DFT results

compound, system, theory, remark, initial-state contribution to the Ga 1s binding energy shift from the average over Ga atoms in the defect-free film [eV], initial-state Ga 1s core-level shift (CLS) from the same atom's binding energy in the pristine structure [eV]
amorphous InGaZnO4 of low density (5.53 g/cm³), "Ga atom (bonded to 4 O; 3.42 Å from the defect) (the higher in shift of 2 such) at interstitial H (charge +1; as a hydroxyl; nearest metals Ga at 2.3 Å, Zn at 2.6 Å, Zn at 2.7 Å, Ga at 2.9 Å and In at 3.1 Å)", r²SCAN, "not checked against measurements; a learned potential made the glass; without the cell's charged background, about 0.2 eV higher per unit of positive charge; with the core hole its sign may differ", 0.44, 0.06
amorphous phase of In-Ga-Zn-O with 1:2:1 cation stoichiometry, "Ga atom (neighbours O at 1.85, 1.86, 1.88 and 2.28 Å; H at 1.66 Å; nearest metal Ga at 2.87 Å; 1.66 Å from the defect) at an O vacancy holding two H (charge 0; as two H on metals; the missing O was bonded to 1 In, 2 Ga and 1 Zn; nearest metals Zn at 1.9 Å, Ga at 2.0 Å, In at 2.2 Å, Ga at 3.0 Å and Ga at 3.2 Å)", r²SCAN, not checked against measurements; a learned potential made the glass; includes a lasting rearrangement of the glass; with the core hole its sign may differ, -0.04, 0.04
amorphous Ga2O3 (a-Ga2O3), "Ga atom (bonded to 5 O; 3.61 Å from the defect) at interstitial H (charge -1; as H on metal; nearest metals Ga at 1.7 Å, Ga at 1.8 Å, Ga at 2.6 Å, Ga at 3.2 Å and Ga at 3.4 Å)", r²SCAN, "not checked against measurements; a learned potential made the glass; usually not the lowest form at this charge; without the cell's charged background, about 0.2 eV higher per unit of positive charge; with the core hole its sign may differ", -0.71, -0.24
amorphous oxide of In and Ga in the atomic ratio 1:2, "Ga atom (bonded to 4 O; 2.44 Å from the defect) at interstitial H (charge +1; as a hydroxyl; nearest metals Ga at 2.4 Å, In at 2.5 Å, Ga at 2.6 Å, In at 2.7 Å and Ga at 2.8 Å)", r²SCAN, "not checked against measurements; a learned potential made the glass; without the cell's charged background, about 0.2 eV higher per unit of positive charge; with the core hole its sign may differ", -0.26, 0.03
amorphous phase of In-Ga-Zn-O with 2:1:1 cation stoichiometry, "Ga atom (bonded to 4 O; 2.43 Å from the defect) at interstitial H (charge -1; as a hydroxyl; nearest metals Ga at 2.4 Å, In at 2.5 Å, In at 2.6 Å, Zn at 2.7 Å and In at 3.0 Å)", r²SCAN, "not checked against measurements; a learned potential made the glass; it may ionize in a larger cell; metals trap two of the electrons, and in HSE06 such forms are almost never as stable as charge +1; without the cell's charged background, about 0.2 eV higher per unit of positive charge; with the core hole its sign may differ", -0.15, 0.01